Computed values

WHfO₄ [P2/c] by PBEsol (remark: doubtful: the average over energy may be far from the value at the Fermi level itself, and can even change the other way) => density of states within about 0.4 eV of the Fermi energy 0.233 states/eV per atom
Ge₃Si₃N₈ [P6̄] by PBEsol => cell length a 7.835 Å, unit-cell edge length c 2.995 Å, ρ 4.320 g/cc, avg. NN distance r_NN 1.766 Å, distance from silicon to the closest atom in its first coordination shell 1.736 Å, maximum distance from Si to its first-shell neighbors 1.756 Å
AlInGa4P4As2 [Cm], -1% biaxial strain in the (100) plane by PBEsol => maximum distance from Al to its first-shell neighbors 2.436 Å, (100) out-of-plane strain 0.513 %
HfTiO₂S₂ [Cmmm] by MACE-MPA-0 (machine-learned potential) (remark: without LO-TO splitting) => top zone-centre optical mode 601 1/cm
YAl₂N₃ [Immm] by PBE => average volume per atom 10.8 Å³/atom
Ga₂NP [P4̄m2] by r2SCAN => average volume per atom 15.4 Å³/atom
CdBiSbTe4, sheet by PBEsol => avg. NN distance r_NN 2.991 Å, out-of-plane distance between the outermost atoms 10.68 Å, cell length a 4.305 Å, average Cd-site bond length (6 nearest neighbors) 2.984 Å
t-BaSnF₄, biaxial ε_∥ = -2.4%, (001) plane by PBE+D3(BJ) => directionally averaged hole effective mass (harmonic mean) 2.135 m_0, elastic strain energy 4.615 meV per atom, average in-plane stress (σ_xx + σ_yy)/2 (tensile > 0) -1.725 GPa
MoS₂, isolated sheet, biaxial strain ε_∥ = +2.4% by PBE => electron affinity (EA) 4.70 eV
Ga₂Al₂As₃Bi [Pm] by PBE => average volume per atom 26.0 Å³/atom
Ge₃C [P2₁/m] by GFN1-xTB (tight binding) => lowest zone-center optical phonon frequency (negative if imaginary) -711.6 1/cm
NiPd₅Br₂, isolated sheet by r2SCAN (remark: doubtful) => E_vac − E_F 5.25 eV
LiCrS₂ [P3̄m1] by r2SCAN (remark: not the ground state) => maximum atom-resolved spin moment 2.835 μB [measured: ordered moment = 2.26 μB (for Cr, powder neutron diffraction)]
Fe₅Co₃Ni₂ [Cmmm] by PBEsol => computed E_g 0.00 eV
In₃AlP₂As₂ [Pmm2], atomic ordering with Pm symmetry by WC (remark: doubtful: it includes the strain energy of another functional's geometry) => total-energy difference E − E(ordered Pmm2) -1.985 meV per atom
Ge₅Si [P2/m] by HSE06 => computed E_g 0.83 eV
Sr₂BiTaO₆ [P4/mmm], at p = 12 GPa by PBE => cell length a 4.164 Å, unit-cell edge length c 8.318 Å, ρ 7.612 g/cc, avg. NN distance r_NN 2.199 Å, distance from bismuth to the closest atom in its first coordination shell 2.082 Å, maximum distance from Bi to its first-shell neighbors 2.250 Å
Na₂TaNbO₆ [R3], biaxial ε_∥ = +2%, (0001) plane by HSE06@PBE => computed smallest direct gap 4.351 eV
InGaPAs [Pmm2] by PET-OMat-S (machine-learned potential) => average volume per atom 25.1 Å³/atom
PrBiTe₂Cl₂ [P4mm], +1% uniaxial strain parallel to [110] by HSE03 => magnetic moment 0.33 μB per atom
LaNdH₆ [R3̄m], -2% uniaxial strain parallel to [112̄0] by PET-OMat-S (machine-learned potential) => average volume per atom 10.4 Å³/atom
Mo [Im-3m] by optB86b-vdW => compression modulus 274 GPa [measured: bulk modulus = 261 GPa (fiber)]
Cd3Ga2O5Cl2 [I4/mmm] by PBE+D3(BJ) => ρ 6.213 g/cc, avg. NN distance r_NN 2.227 Å, cell length a 3.803 Å, unit-cell edge length c 23.19 Å, mean radius of the first coordination shell around the cadmium site 2.666 Å
CoCu₂ [P3̄m1] by PBE => density of states within about 0.2 eV of the Fermi energy 0.739 states/eV per atom, avg. Fermi velocity v_F 4.025 10⁵ m/s, spin polarization ratio near the Fermi energy -53.57 %, maximum atom-resolved spin moment 1.523 μB
delta-NbN, at p = 2.5 GPa by WC (remark: doubtful) => density of states within about 0.2 eV of the Fermi energy 0.449 states/eV per atom
Hf₂NbTi₂C₅ [R3m], biaxial ε_∥ = +1.5%, (0001) plane by WC => computed E_g 0.00 eV
ZnSnO₂ [Pm] by PBE => ρ 5.562 g/cc, avg. NN distance r_NN 2.082 Å, cell length a 4.941 Å, lattice parameter b 3.504 Å, unit-cell edge length c 11.18 Å, cell angle beta (conventional cell) 91.24 degrees
Ag₂MgHgAs₂S₆ [P1], +1.5% uniaxial strain parallel to [100] by r2SCAN => effective mass of electrons 0.52 m_0
Sr₂ZrSnO₆ [I4/m], -1.6% uniaxial strain parallel to [001] by PBEsol => lowest zone-center optical phonon frequency (negative if imaginary) -98.63 1/cm, average high-frequency dielectric constant 4.348, mean long-wavelength refractive index 2.085, birefringence n_∥ − n_⊥ relative to the optic axis 0.032
BeZnSeTe [P3m1] by r²SCAN+D3(BJ) => directionally averaged hole effective mass (harmonic mean) 0.354 m_0
ReMoO₆, isolated sheet by LDA (remark: doubtful) => E_vac − E_F 6.40 eV
trigonal Te [P3₁21], biaxial ε_∥ = +1%, (0001) plane by r2SCAN => computed E_g 0.65 eV [measured: unstrained Te (P3121): band gap = 0.33 eV]